Calculated properties

We ran r2SCAN on the (110) surface of Sc2CoGa (P4/mmm) (remark: on (110), next to Co and Sc) and found that its DFT-r2SCAN energy of side-by-side CH4 dissociation products is -1.50 eV.
We ran r2SCAN on the (130) surface of La2SiON2Cl2 (I-4) and found that its surface formation energy is 0.79 J/m^2.
When PtGaSe (Pmn21) is calculated with r2SCAN, the cell volume per atom is 19.2 Å³/atom.
When Ga3NaGe (P4/mmm) is calculated with RPBE (remark: relaxed again to a volume 10% larger than its try's), the energy of hydrogen adsorption with the revised Perdew–Burke–Ernzerhof (RPBE) functional is 0.08 eV, the RPBE adsorption energy of OH is -0.34 eV and the ΔE_H* − ΔE_OH* from RPBE is 0.41 eV.
When AlIn2AuAs2Te2 (P-4m2) is calculated with r2SCAN+rVV10, the ΔH_f is -0.33 eV/atom.
When GaBe17Cu6 (R3m) is calculated with r2SCAN, the ΔH_f is -0.10 eV/atom.
When V2PbSrO8 (C2/c) is calculated with r2SCAN+U, the cell volume per atom is 16.1 Å³/atom.
When H in an interstitial position (H_i) in Pd13Na3Si2 (P4/mmm) is calculated with r2SCAN, the binding energy for single-H insertion is 0.61 eV, the ΔV_rel(H_i) is 2.1 Å^3 and the H-induced change in net cell magnetic moment (one atom added) is -0.76 μB.
When Sc3KO4 (R-3m) is calculated with r2SCAN, the shear modulus is 84 GPa and the Young's modulus E is 210 GPa.
When NaCsSbClF6 (Cmc2_1) is calculated with derived from HSE06, and from the study of self-trapping (r2SCAN, with the carrier's self-interaction removed), with any spin-orbit correction, the theoretical E_g (incl. any SOC shift) − small electron polaron level depth is 2.37 eV.
When Cr2CoO6 (P4_2/mnm) is calculated with r2SCAN, the ΔH_f is -1.83 eV/atom.
We ran r2SCANh on MoSr24Si7O8 (Pm) and found that its cell volume per atom is 26.2 Å³/atom.
When K3MoO5 (R-3m) is calculated with r2SCAN, the ΔH_f is -2.00 eV/atom.
When As2S9 (R32) is calculated with DD-RSH-CAM with spin-orbit coupling, the theoretical energy band gap is 4.62 eV.
We ran r2SCAN+rVV10 on Ta2MoTe2 (I4/mmm) and found that its shear modulus is 34 GPa and its Young's modulus E is 88 GPa.
We ran HSE06 on SnCdCu2Se3S (Cm) and found that its theoretical energy band gap is 0.76 eV.
We ran r2SCAN on Ta7OsGd8O32 (C2) and found that its cell volume per atom is 12.6 Å³/atom.
When TaNaTe2 (P6_3/mmc) is calculated with r2SCAN, the density ρ is 7.53 g/cm³, the energy above the lowest-energy combination of other phases is 78 meV per atom and the cohesive energy E_c is 4.00 eV/atom.
We ran HSE06 on PdK2Si5S12 (I4/mcm) and found that its theoretical minimum direct band gap is 3.16 eV.
We ran r2SCAN on Zn3Pd4Ti (P2_1) and found that its cell volume per atom is 14.4 Å³/atom.
We ran r2SCAN on He in an interstitial position (He_i) in MgNa2O2 (Immm) and found that its binding energy for single-He insertion is -0.32 eV, its ΔV_rel(He_i) is 2.1 Å^3 and its He-induced change in net cell magnetic moment (one atom added) is 0.00 μB.
When the (11-20) surface of AlSF (P-6m2) is calculated with r2SCAN, the ionization potential (IP) is 7.04 eV.
When HfLuK2O3N (Pnma) is calculated with r2SCAN+rVV10, the cell volume per atom is 14.7 Å³/atom.
When Zr2Sc4SiN8 (C2/m) is calculated with r2SCAN, the bulk modulus is 214 GPa.
Experiment gives SiC (hexagonal or cubic) a density of 3.217 g/cm³. Experiment gives SiC (phase not stated) a cohesive energy of 6.34 eV per atom (bulk 3D crystal). When 24R-SiC is calculated with r2SCAN, the density ρ is 3.23 g/cm³, the energy above the lowest-energy combination of other phases is -294 meV per atom and the cohesive energy E_c is 6.44 eV/atom.
When Ti2Nd2O7(111) (Fd-3m) is calculated with r2SCAN (remark: may be polar), the surface formation energy is 1.29 J/m^2.
When V13S24 (P-31m) is calculated with r2SCAN, the cell volume per atom is 18.0 Å³/atom.
When Hf2N2Te (P4_2/nmc) (carriers: holes) is calculated with HSE06 with spin-orbit coupling where it matters, averaged at 300 K, over all directions, the HSE06 mean hole effective mass m_h* is 0.50 m_0.
We ran r2SCAN+rVV10 on ordered Mg0.75Cd0.25In2S4 (P2/m) and found that its shear modulus is 28 GPa and its Young's modulus E is 74 GPa.
When AlNi2KO6 (R-3) is calculated with r2SCAN+U, the cell volume per atom is 12.9 Å³/atom.
We ran r2SCAN on SnV4O12 (P-1) and found that its r2SCAN-calculated ε_inf is 5.34.
When BaSrTiO4 (P212121) (no spin) is calculated with r2SCAN, the cell volume per atom is 16.2 Å³/atom.